Simulation summary

At the HSE12s level, MnFe8Pt3Pd4 (P4mm) shows a magnetization M of 2.1 μ_B/atom.
According to SevenNet-l3i5 (machine-learned potential), MgCeNi2P2 (P-3m1) has a formation energy from the elements of -0.9 eV/atom.
According to r2SCAN, β-uranium disilicide (+1% biaxial strain in the (10-10) plane) has a magnetization M of 0.7 μ_B/atom.
At the r2SCAN level, triclinic CdSrGe$_{2}$As$_{4}$ (P1, triclinic) shows a formation energy from the elements of -0.4 eV/atom.
At the DSH level, monoclinic C$_{4}$H$_{7}$BrINS$_{2}$ (Cc, monoclinic) (at 3 GPa) shows a calculated bandgap of 4.3 eV.
At the HSE12s level, Mg6STeSe4 (C2/m) shows a calculated E$_{g}$ (direct) of 2.380 eV.
According to PBEsol, tetragonal Ni$_{2}$Pt$_{2}$Co$_{3}$Pd$_{3}$ (P4mm, tetragonal) has a magnetization M of 0.9 μ_B/atom.
According to BEEF-vdW, rhombohedral Sn$_{2}$RbTlO$_{3}$ (R$\bar{3}$m, rhombohedral) has an electron effective mass m* of 0.49 m_0.